- ScMn2AlAs in I4mm, No. 107, FM: r2SCAN magnetic moment 1.0 μB per atom